First-principles data

In3As2 (P-3m1, #164) by r2SCAN+rVV10 => net magnetic moment μ 0.00 μB per atom
Sr2MgCdAs2Se (P2/m, #10) by r²SCAN => net magnetic moment μ 0.00 μB per atom
KCoO (I4/mmm) by r²SCAN => net magnetic moment μ 0.67 μB per atom
K3TeF (Pm-3m, #221) by r²SCAN => net magnetic moment μ 0.00 μB per atom
Mn7Pd9 (I4/mmm, #139) by r²SCAN => net magnetic moment μ 0.28 μB per atom
LaPt4 (P6/mmm) by r²SCAN => net magnetic moment μ 0.00 μB per atom
MgHgTe2 (R3m, #160) by HSEsol => net magnetic moment μ 0.00 μB per atom
Lu2O2Te (Pnma, #62) by r²SCAN => net magnetic moment μ 0.00 μB per atom
LiAl6Sb6I (Pmn2_1, #31) by r2SCAN+rVV10 => net magnetic moment μ 0.00 μB per atom
ScGa15O24 (R3, #146) by HSE => net magnetic moment μ 0.00 μB per atom
CaFe3Ga2 (P6/mmm, #191) by r²SCAN (remark: the magnetic order is undecided) => net magnetic moment μ 1.13 μB per atom
Be2SiO4 (P-1) by r²SCAN => net magnetic moment μ 0.00 μB per atom